Relaxed structures from a DFT study of the gas-phase protolysis Sn(CH3O)3Cl + CH3OH → Sn(CH3O)4 + HCl

They can include metastable forms and fragments. Learned potentials proposed many of the starting structures.

A free molecule (4 C, 12 H, 4 O and 1 Sn atoms, singlet), relaxed in ωB97X-D3(BJ):
21
pbc="F F F"
Sn 0 -0.001 0.001
C 0.954 0.526 -2.696
H 1.956 0.089 -2.538
H 0.694 0.415 -3.761
H 1 1.603 -2.458
O -0.039 -0.147 -1.931
C 0.784 2.199 1.735
H -0.043 2.061 2.455
H 1.65 1.608 2.08
H 1.066 3.264 1.737
O 0.393 1.852 0.412
C 1.161 -2.473 1.002
H 0.203 -2.715 1.492
H 1.98 -2.878 1.619
H 1.189 -2.979 0.02
O 1.359 -1.07 0.878
C -2.899 -0.251 -0.042
H -3.096 0.831 0.061
H -2.855 -0.497 -1.117
H -3.744 -0.798 0.406
O -1.714 -0.638 0.644

The reactants' complex (4 C, 1 Cl, 13 H, 4 O and 1 Sn atoms, singlet), relaxed in ωB97X-D3(BJ):
23
pbc="F F F"
Sn -0.169 0.435 0.331
C 1.869 2.25 -0.835
H 2.762 1.709 -0.468
H 1.611 3.023 -0.09
H 2.144 2.757 -1.775
O 0.789 1.378 -1.099
C -2.018 0.637 -1.92
H -1.982 1.739 -1.899
H -3.017 0.325 -2.265
H -1.266 0.289 -2.647
O -1.817 0.072 -0.63
C 2.286 -1.169 0.137
H 2.613 -2.222 0.168
H 2.29 -0.836 -0.915
H 3.025 -0.564 0.693
O 1 -1.084 0.728
Cl -0.109 2.003 2.044
C -1.862 -2.058 1.541
H -2.512 -1.91 0.672
H -1.016 -2.707 1.271
H -2.436 -2.491 2.375
O -1.388 -0.748 1.912
H -0.797 -0.828 2.673
